Calculated properties

Q: What does r2SCAN give for Si: silicon with 2 B and 1 Pt added, and 1 Si removed, in charge state −2, structure bae8dd?
A: The energy relative to the starting structure is 0.27 eV.